Computed values

rhodium silicide (space group Pnma), B trapped at a vacancy of Si, B coordinated by 6 Rh and 2 Si | r2SCAN (remark: not checked against measurements) | binding energy E_b between the vacancy and the B interstitial (zero-point vibrations omitted, positive if binding is favourable) 2.43 eV | binding energy E_b between the vacancy and the B interstitial (zero-point vibrations included, positive if binding is favourable) 2.47 eV
TiSi2 (space group Fddd), B trapped at a vacancy of Si, B next to 3 Si and 3 Ti | r²SCAN+rVV10 on rescaled r²SCAN geometries (remark: not checked against measurements) | binding energy E_b between the vacancy and the B interstitial (zero-point vibrations omitted, positive if binding is favourable) 1.34 eV | B–vacancy binding energy (relative to interstitial B, positive for attraction, with r2SCAN ZPE correction) 1.35 eV